Calculated properties

- 1st TS of Ga-As scission in GaAs wet etching (etchant HBr, water solvent, cluster model GaCl₂(H₂O)-AsH₂), 3 further explicit waters, etchant at 1 mol/L, its parts already together, a path on which the metal first binds the new group; at this point: Ga-Br forms, Ga-O breaks and H transfer: ωB97M-V/SMD//B3LYP-D4 WBI(Ga–As_leaving) 0.96, IAO net charge q(Ga) of the central atom 0.56 e, IAO atomic charge on the departing As atom -0.08 e, Wiberg index of the developing Ga···Br bond 0.56
- AlN(0001) with 3/4 ML of F (1 ML = one per top-layer Al atom), surface Al atom (bonded to 3 N and F; 1.8 Å below the adsorbate-free surface's top heavy atom) beside intact adsorbed TiCl4, adsorbate coverage of 1.00 per nm²: r2SCAN on r2SCAN+rVV10 geometries (remark: the slab has an unscreened polarization field; a bond of the surface opens) Bader atomic charge q(Al) in the electronic ground state 2.42 e, QTAIM charge of Al in the presence of the core hole, including the hole's charge 2.68 e
- reaction Ru(cymene)(tmm)* → Ru(CH2C(CH)CH2)(cymene)* + H* on Ru(0001) precovered with 7.5 O per nm², 1.59 nm² cell, cymene: p-cymene, tmm: trimethylenemethane: harmonic transition-state theory on r2SCAN+rVV10//rev-vdW-DF2 (remark: the same calculation in rev-vdW-DF2 missed its lab check on clean surfaces' barriers; may be too fast, as any rise to the separated fragments isn't counted) 200 °C forward rate constant, log10(k/s⁻¹) 8.9, 300 °C forward rate constant, log10(k/s⁻¹) 9.6, 400 °C forward rate constant, log10(k/s⁻¹) 10.1
- otherwise clean In0.25Ga0.75N(10-10), reaction NH3(g) + CH3* → NH2* + CH4(g) (exchange with a surface group; the molecule's H atom bonds to the surface group's C atom, and the rest of the molecule stays on the surface) at a surface Ga atom, a neighbouring N bears H, 1.39 nm² cell: RPBE//r2SCAN+rVV10 (remark: not checked against measurements; a higher saddle may lie on the way; one random arrangement of the alloy; the barrier may be largely the molecule's release from another site; the saddle covers only a later part of the step; the saddle covers only part of the step) barrier for the back reaction of the adsorbed products 0.81 eV